Relaxed structures from a DFT study of the etch step CHF3(g) → CHF2 (on 1 O) + F (on 1 W) (CHF3 breaking its C-F bond) on bare monoclinic WO3(001)

They can include metastable forms and reference structures, such as a clean host or a free molecule. Learned potentials proposed many of the starting structures, and made any amorphous part.

A slab (CF3HO96W32), relaxed in r2SCAN+rVV10 with the first 64 atoms held:
133
Lattice="10.4162 0 0 -0.0416 10.4161 0 0 0 30" pbc="T T F"
O 4.424 1.112 6
O 9.318 1.441 6.007
O 9.612 6.32 6
O 4.089 6.649 6.007
W 4.149 1.048 7.661
W 9.277 1.123 7.662
O 8.126 4.812 7.746
O 2.88 4.854 7.699
W 4.048 6.331 7.662
W 9.336 6.256 7.661
O 2.897 10.02 7.746
O 8.067 10.062 7.699
O 2.665 2.281 7.782
O 5.561 5.127 7.781
O 7.852 7.489 7.782
O 0.332 10.335 7.781
O 7.856 2.3 8.171
O 0.109 2.528 8.24
O 5.28 2.561 8.194
O 0.368 5.108 8.168
O 2.628 7.508 8.171
O 5.297 7.737 8.24
O 0.051 7.769 8.194
O 5.555 10.316 8.168
W 1.564 3.659 8.407
W 6.673 3.763 8.408
W 6.751 8.867 8.407
W 1.444 8.971 8.408
O 9.296 0.739 9.964
O 3.805 1.02 9.976
O 4.067 5.947 9.964
O 8.992 6.228 9.976
O 1.916 3.687 10.095
O 6.723 4.072 10.104
O 7.103 8.895 10.095
O 1.494 9.28 10.104
W 4.215 0.994 11.665
W 9.344 1.102 11.664
O 0.459 2.131 11.727
O 5.624 2.179 11.666
O 8.207 2.538 11.728
O 0.05 4.708 11.725
W 9.402 6.202 11.665
W 4.115 6.31 11.664
O 5.646 7.339 11.727
O 0.395 7.387 11.666
O 2.979 7.746 11.728
O 5.237 9.916 11.725
O 3.039 2.491 12.233
O 5.211 4.751 12.222
O 2.626 5.152 12.223
O 8.226 7.699 12.233
O -0.018 9.959 12.222
O 7.813 10.36 12.223
W 1.601 3.622 12.293
W 6.707 3.693 12.293
O 7.883 5.107 12.284
W 6.788 8.83 12.293
W 1.478 8.902 12.293
O 2.654 10.315 12.284
O 4.554 1.029 13.857
O 9.432 1.367 13.868
O 9.741 6.237 13.857
O 4.203 6.575 13.868
O 6.737 3.252 13.976
O 1.204 3.592 13.988
O 1.511 8.46 13.976
O 6.389 8.8 13.987
W 9.465 0.922 15.55
W 9.334 6.197 15.549
W 4.15 0.991 15.55
O 2.723 2.137 15.612
O 3.061 4.725 15.564
O 8.319 4.671 15.607
O 5.74 5.084 15.626
W 4.238 6.132 15.554
O 7.908 7.343 15.609
O 3.091 9.884 15.614
O 8.253 9.928 15.556
O 0.512 10.293 15.616
O 7.968 2.081 16.112
O 5.295 2.493 16.126
O 0.481 5.126 16.119
O 2.743 7.3 16.123
O 0.066 7.698 16.123
O 5.672 10.338 16.116
O 0.131 2.444 16.177
W 6.822 3.51 16.18
W 1.536 3.625 16.179
O 5.322 7.653 16.183
W 1.589 8.722 16.179
W 6.726 8.836 16.179
O 9.462 0.543 17.742
O 3.835 0.93 17.749
O 4.232 5.756 17.744
O 9.009 6.134 17.738
O 1.942 3.594 17.871
O 6.895 3.873 17.879
O 7.146 8.824 17.866
O 1.634 9.107 17.876
W 9.51 0.841 19.442
W 4.187 0.969 19.437
W 4.29 6.068 19.442
W 9.369 6.174 19.425
O 5.651 2.079 19.6
O 0.414 7.29 19.58
O 5.68 7.275 19.604
O 3.081 7.546 19.582
O 0.479 2.05 19.674
O 8.324 2.311 19.683
O 0.145 4.712 19.668
O 5.337 9.925 19.685
O 5.388 4.679 20.019
O 3.092 2.347 20.062
O 2.8 5.026 20.071
O 8.279 7.548 20.055
W 1.688 8.69 20.15
O 0.153 9.892 20.073
O 8.004 10.226 20.108
W 6.907 3.489 20.176
W 1.6 3.582 20.169
O 8.063 4.974 20.154
W 6.788 8.786 20.175
O 2.829 10.186 20.154
O 6.843 3.18 21.833
O 1.346 3.558 21.841
O 1.673 8.307 21.798
O 6.513 8.699 21.836
F 4.307 6.533 21.892
H 2.551 5.823 22.612
F 4.116 4.59 22.862
C 3.611 5.814 22.861
F 3.865 6.404 24.012

A slab (CF3HO96W32), relaxed in r2SCAN+rVV10 with the first 64 atoms held:
133
Lattice="10.4162 0 0 -0.0416 10.4161 0 0 0 30" pbc="T T F"
O 4.424 1.112 6
O 9.318 1.441 6.007
O 9.612 6.32 6
O 4.089 6.649 6.007
W 4.149 1.048 7.661
W 9.277 1.123 7.662
O 8.126 4.812 7.746
O 2.88 4.854 7.699
W 4.048 6.331 7.662
W 9.336 6.256 7.661
O 2.897 10.02 7.746
O 8.067 10.062 7.699
O 2.665 2.281 7.782
O 5.561 5.127 7.781
O 7.852 7.489 7.782
O 0.332 10.335 7.781
O 7.856 2.3 8.171
O 0.109 2.528 8.24
O 5.28 2.561 8.194
O 0.368 5.108 8.168
O 2.628 7.508 8.171
O 5.297 7.737 8.24
O 0.051 7.769 8.194
O 5.555 10.316 8.168
W 1.564 3.659 8.407
W 6.673 3.763 8.408
W 6.751 8.867 8.407
W 1.444 8.971 8.408
O 9.296 0.739 9.964
O 3.805 1.02 9.976
O 4.067 5.947 9.964
O 8.992 6.228 9.976
O 1.916 3.687 10.095
O 6.723 4.072 10.104
O 7.103 8.895 10.095
O 1.494 9.28 10.104
W 4.215 0.994 11.665
W 9.344 1.102 11.664
O 0.459 2.131 11.727
O 5.624 2.179 11.666
O 8.207 2.538 11.728
O 0.05 4.708 11.725
W 9.402 6.202 11.665
W 4.115 6.31 11.664
O 5.646 7.339 11.727
O 0.395 7.387 11.666
O 2.979 7.746 11.728
O 5.237 9.916 11.725
O 3.039 2.491 12.233
O 5.211 4.751 12.222
O 2.626 5.152 12.223
O 8.226 7.699 12.233
O -0.018 9.959 12.222
O 7.813 10.36 12.223
W 1.601 3.622 12.293
W 6.707 3.693 12.293
O 7.883 5.107 12.284
W 6.788 8.83 12.293
W 1.478 8.902 12.293
O 2.654 10.315 12.284
O 4.554 1.029 13.857
O 9.432 1.367 13.868
O 9.741 6.237 13.857
O 4.203 6.575 13.868
O 6.739 3.252 13.976
O 1.205 3.588 13.988
O 1.508 8.461 13.976
O 6.394 8.794 13.988
W 4.236 6.128 15.55
W 9.464 0.921 15.55
W 4.155 0.985 15.55
O 2.724 2.13 15.617
O 3.068 4.717 15.556
O 8.324 4.672 15.616
O 5.745 5.085 15.619
W 9.346 6.193 15.555
O 7.917 7.339 15.63
O 3.093 9.879 15.606
O 8.253 9.927 15.557
O 0.513 10.293 15.623
O 7.97 2.085 16.114
O 5.295 2.491 16.122
O 0.494 5.125 16.111
O 2.743 7.294 16.114
O 0.071 7.698 16.13
O 5.675 10.335 16.107
O 0.133 2.443 16.182
W 6.821 3.512 16.178
W 1.543 3.617 16.18
O 5.322 7.65 16.181
W 1.595 8.721 16.179
W 6.728 8.829 16.179
O 9.454 0.547 17.738
O 3.842 0.913 17.742
O 4.227 5.75 17.728
O 9.053 6.113 17.762
O 1.954 3.596 17.872
O 6.875 3.879 17.878
O 7.129 8.828 17.871
O 1.662 9.102 17.876
W 9.507 0.853 19.435
W 4.195 0.954 19.43
W 4.283 6.063 19.424
W 9.396 6.168 19.453
O 5.647 2.082 19.586
O 0.437 7.302 19.551
O 5.669 7.262 19.642
O 0.483 2.048 19.666
O 8.321 2.319 19.669
O 0.164 4.697 19.67
O 3.097 7.53 19.663
O 5.339 9.92 19.693
O 8.278 7.561 20.012
O 3.097 2.337 20.057
O 5.372 4.691 20.057
O 2.815 5.023 20.092
O 8.049 4.972 20.131
O 0.147 9.895 20.059
O 8.002 10.234 20.111
W 6.901 3.495 20.168
W 1.619 3.573 20.172
W 1.674 8.698 20.165
W 6.805 8.782 20.177
O 2.83 10.185 20.154
O 6.842 3.168 21.822
O 1.355 3.526 21.844
O 1.622 8.358 21.818
O 6.542 8.689 21.841
F 9.859 6.34 21.964
F 9.144 4.52 22.931
C 9.921 5.577 23.116
H 0.541 5.295 23.291
F 9.426 6.324 24.09

A slab (CF3HO96W32), relaxed in r2SCAN+rVV10 with the first 64 atoms held:
133
Lattice="10.4162 0 0 -0.0416 10.4161 0 0 0 30" pbc="T T F"
O 4.424 1.112 6
O 9.318 1.441 6.007
O 9.612 6.32 6
O 4.089 6.649 6.007
W 4.149 1.048 7.661
W 9.277 1.123 7.662
O 8.126 4.812 7.746
O 2.88 4.854 7.699
W 4.048 6.331 7.662
W 9.336 6.256 7.661
O 2.897 10.02 7.746
O 8.067 10.062 7.699
O 2.665 2.281 7.782
O 5.561 5.127 7.781
O 7.852 7.489 7.782
O 0.332 10.335 7.781
O 7.856 2.3 8.171
O 0.109 2.528 8.24
O 5.28 2.561 8.194
O 0.368 5.108 8.168
O 2.628 7.508 8.171
O 5.297 7.737 8.24
O 0.051 7.769 8.194
O 5.555 10.316 8.168
W 1.564 3.659 8.407
W 6.673 3.763 8.408
W 6.751 8.867 8.407
W 1.444 8.971 8.408
O 9.296 0.739 9.964
O 3.805 1.02 9.976
O 4.067 5.947 9.964
O 8.992 6.228 9.976
O 1.916 3.687 10.095
O 6.723 4.072 10.104
O 7.103 8.895 10.095
O 1.494 9.28 10.104
W 4.215 0.994 11.665
W 9.344 1.102 11.664
O 0.459 2.131 11.727
O 5.624 2.179 11.666
O 8.207 2.538 11.728
O 0.05 4.708 11.725
W 9.402 6.202 11.665
W 4.115 6.31 11.664
O 5.646 7.339 11.727
O 0.395 7.387 11.666
O 2.979 7.746 11.728
O 5.237 9.916 11.725
O 3.039 2.491 12.233
O 5.211 4.751 12.222
O 2.626 5.152 12.223
O 8.226 7.699 12.233
O -0.018 9.959 12.222
O 7.813 10.36 12.223
W 1.601 3.622 12.293
W 6.707 3.693 12.293
O 7.883 5.107 12.284
W 6.788 8.83 12.293
W 1.478 8.902 12.293
O 2.654 10.315 12.284
O 4.554 1.029 13.857
O 9.432 1.367 13.868
O 9.741 6.237 13.857
O 4.203 6.575 13.868
O 6.738 3.254 13.977
O 1.203 3.59 13.988
O 1.508 8.463 13.977
O 6.39 8.799 13.988
W 4.15 0.989 15.55
W 4.233 6.131 15.55
W 9.462 0.925 15.554
O 2.723 2.134 15.613
O 3.064 4.72 15.552
O 8.32 4.676 15.614
O 5.739 5.086 15.622
W 9.339 6.198 15.55
O 7.91 7.342 15.613
O 3.09 9.88 15.611
O 8.25 9.932 15.562
O 0.511 10.294 15.631
O 7.971 2.091 16.117
O 5.296 2.491 16.123
O 0.486 5.13 16.113
O 2.736 7.292 16.11
O 0.065 7.702 16.125
O 5.671 10.335 16.116
O 0.135 2.446 16.185
W 6.818 3.516 16.179
W 1.54 3.626 16.178
O 5.315 7.652 16.177
W 1.591 8.722 16.181
W 6.724 8.829 16.178
O 9.45 0.554 17.746
O 3.833 0.925 17.738
O 4.216 5.756 17.741
O 9.031 6.136 17.749
O 1.961 3.621 17.866
O 6.869 3.894 17.876
O 7.128 8.796 17.868
O 1.66 9.081 17.883
W 9.508 0.869 19.443
W 4.193 0.961 19.425
W 4.276 6.052 19.44
W 9.375 6.171 19.439
O 0.503 2.067 19.58
O 5.655 2.077 19.587
O 8.319 2.34 19.623
O 0.42 7.292 19.614
O 0.152 4.717 19.692
O 5.66 7.255 19.665
O 3.09 7.525 19.695
O 5.328 9.914 19.672
O 0.159 9.902 20.04
O 3.105 2.345 20.052
O 5.373 4.683 20.062
O 2.81 5.02 20.115
O 8.279 7.549 20.062
O 2.826 10.192 20.149
O 7.986 10.224 20.051
W 6.906 3.489 20.164
W 1.606 3.567 20.166
O 8.056 4.98 20.151
W 1.675 8.701 20.171
W 6.793 8.786 20.174
O 6.869 3.149 21.816
O 1.325 3.448 21.827
O 1.612 8.424 21.839
O 6.532 8.738 21.84
F 9.526 1.322 21.894
H 0.733 0.342 22.607
C 10.101 0.5 22.857
F 9.373 9.784 22.857
F 9.946 1.118 24.012

A slab (CF3HO96W32), relaxed in r2SCAN+rVV10 with the first 64 atoms held:
133
Lattice="10.4162 0 0 -0.0416 10.4161 0 0 0 30" pbc="T T F"
O 4.424 1.112 6
O 9.318 1.441 6.007
O 9.612 6.32 6
O 4.089 6.649 6.007
W 4.149 1.048 7.661
W 9.277 1.123 7.662
O 8.126 4.812 7.746
O 2.88 4.854 7.699
W 4.048 6.331 7.662
W 9.336 6.256 7.661
O 2.897 10.02 7.746
O 8.067 10.062 7.699
O 2.665 2.281 7.782
O 5.561 5.127 7.781
O 7.852 7.489 7.782
O 0.332 10.335 7.781
O 7.856 2.3 8.171
O 0.109 2.528 8.24
O 5.28 2.561 8.194
O 0.368 5.108 8.168
O 2.628 7.508 8.171
O 5.297 7.737 8.24
O 0.051 7.769 8.194
O 5.555 10.316 8.168
W 1.564 3.659 8.407
W 6.673 3.763 8.408
W 6.751 8.867 8.407
W 1.444 8.971 8.408
O 9.296 0.739 9.964
O 3.805 1.02 9.976
O 4.067 5.947 9.964
O 8.992 6.228 9.976
O 1.916 3.687 10.095
O 6.723 4.072 10.104
O 7.103 8.895 10.095
O 1.494 9.28 10.104
W 4.215 0.994 11.665
W 9.344 1.102 11.664
O 0.459 2.131 11.727
O 5.624 2.179 11.666
O 8.207 2.538 11.728
O 0.05 4.708 11.725
W 9.402 6.202 11.665
W 4.115 6.31 11.664
O 5.646 7.339 11.727
O 0.395 7.387 11.666
O 2.979 7.746 11.728
O 5.237 9.916 11.725
O 3.039 2.491 12.233
O 5.211 4.751 12.222
O 2.626 5.152 12.223
O 8.226 7.699 12.233
O -0.018 9.959 12.222
O 7.813 10.36 12.223
W 1.601 3.622 12.293
W 6.707 3.693 12.293
O 7.883 5.107 12.284
W 6.788 8.83 12.293
W 1.478 8.902 12.293
O 2.654 10.315 12.284
O 4.554 1.029 13.857
O 9.432 1.367 13.868
O 9.741 6.237 13.857
O 4.203 6.575 13.868
O 6.751 3.242 13.984
O 1.2 3.581 13.984
O 1.522 8.436 13.968
O 6.391 8.798 13.984
W 9.508 0.894 15.547
W 4.144 0.961 15.543
O 3.088 4.704 15.534
W 4.246 6.122 15.549
O 0.548 10.287 15.534
O 2.714 2.099 15.579
O 8.329 4.659 15.61
O 5.761 5.093 15.583
W 9.349 6.193 15.581
O 7.919 7.337 15.625
O 3.122 9.84 15.56
O 8.265 9.927 15.554
O 7.962 2.087 16.132
O 5.293 2.505 16.077
W 6.824 3.489 16.091
O 0.517 5.115 16.098
O 2.743 7.274 16.149
O 0.081 7.714 16.119
O 5.315 7.661 16.148
O 5.688 10.348 16.094
O 0.137 2.433 16.186
W 1.556 3.609 16.155
W 1.613 8.71 16.161
W 6.727 8.83 16.165
O 9.547 0.462 17.691
O 3.849 0.911 17.709
O 4.287 5.769 17.732
O 9.135 6.129 17.747
O 2.055 3.568 17.818
O 6.787 3.909 17.84
O 1.675 9.214 17.822
O 7.085 8.806 17.858
O 8.362 2.379 19.226
O 0.554 7.391 19.341
W 9.45 0.929 19.359
W 4.224 0.978 19.397
O 0.275 4.684 19.44
W 4.193 6.161 19.418
O 5.734 2.031 19.488
W 9.539 6.284 19.483
O 3.126 7.608 19.489
O 0.553 2.018 19.575
O 5.335 9.896 19.71
W 6.873 3.621 19.799
O 5.693 7.201 19.807
O 8.053 4.941 19.902
O 8.314 7.617 19.903
O 3.183 2.361 20.026
O 7.989 10.268 19.973
W 1.589 3.561 20.079
O 5.407 4.63 20.074
O 2.879 5.033 20.092
W 1.618 8.838 20.123
O 0.14 9.938 20.12
O 2.862 10.221 20.15
W 6.808 8.781 20.168
F 9.802 6.07 21.37
O 7.252 2.976 21.556
F 9.117 1.715 21.738
O 1.249 3.533 21.733
O 1.656 8.32 21.727
O 6.675 8.77 21.848
H 9.111 3.72 22.052
C 8.434 2.874 22.203
F 8.219 2.648 23.492
